Simulation summary

Ta4C5 (I4/m) by SevenNet-l3i5 (machine-learned potential) → lowest optical phonon at the zone centre (negative if imaginary) 108.5 cm⁻¹
HfMoCN (R3m) by MACE-MPA-0 (machine-learned potential) → lowest optical phonon at the zone centre (negative if imaginary) 72.36 cm⁻¹